Mg(OH)2·H2O [C2] (species: H2O, start: crystal) was studied in r2SCAN+D3 (remark: the crystal is unstable), where its average energy required to remove all H2O equals 0.70 eV per molecule.